{"compound": "tetragonal CuInSiS4", "space_group": "No. 82", "method": "DD-r²SCANH with spin-orbit coupling", "calculated E_g [eV]": 3.01}